Formula & Symmetry & Case & Method & Remark & Result \\
\hline
Ga4B2P5Sb & P3m1, trigonal & - & AM05 & - & density of states within about 0.4 eV of the Fermi level 0.120 states/eV per atom \\
HfNi4Au & F-43m & - & HSE & - & Poisson's ratio (Hill average) 0.297; longitudinal speed of sound in a polycrystal 5.006 km/s; transverse speed of sound in a polycrystal 2.690 km/s; elastic Debye temperature 381.8 K \\
ordered Mg0.5Zn1.5CoSi & P3m1, trigonal & - & PET-OMat-S (machine-learned potential) & without LO-TO splitting & highest zone-center phonon frequency 380 cm⁻¹ \\
VPtSSe3 & P3m1, trigonal & lattice fixed to that of TaPtSSe3 & GGA-PBEsol & - & net magnetic moment 0.18 μB per atom \\